Computed values

AlAuMgSc (space group #216) was studied in DFT-r2SCAN, where its interband ε2 (0.5 eV) equals 21, its interband ε2 (0.75 eV) equals 29, its interband ε2 (1 eV) equals 38, its interband ε2 (1.25 eV) equals 28, its interband ε2 (1.5 eV) equals 16 and its interband ε2 (2 eV) equals 11.